| Crystal | Case | Functional | Remark | Initial-state O 1s binding-energy shift (relative to its element's mean in the defect-free film) [eV] | Initial-state O 1s binding-energy shift (relative to the same atom without the defect) [eV] |
|---|---|---|---|---|---|
| a-InGaZnO (In:Ga:Zn = 1:4:1) | O atom (bonded to 3 Ga; 3.88 Å from the defect) at an O vacancy holding two H (charge 0; as two H on metals; the missing O was bonded to 1 In, 1 Ga and 1 Zn; nearest metals Ga at 1.7 Å, Zn at 2.1 Å, In at 2.3 Å, Ga at 3.3 Å and Ga at 3.7 Å) | r²SCAN | not checked against measurements; a learned potential made the glass; with the core hole its sign may differ | -0.77 | -0.02 |
| amorphous oxide of Ga and Zn in the atomic ratio 1:5 | O atom (bonded to 3 Zn; to 4 Zn without the defect; 2.36 Å from the defect) at an O vacancy (charge +2; the missing O was bonded to 4 Zn; nearest metals Zn at 2.1 Å, Zn at 2.6 Å, Zn at 2.7 Å, Zn at 2.8 Å and Zn at 3.4 Å) | r²SCAN | not checked against measurements; a learned potential made the glass; without the cell's charged background, about 0.2 eV higher per unit of positive charge; with the core hole its sign may differ | -0.10 | -0.14 |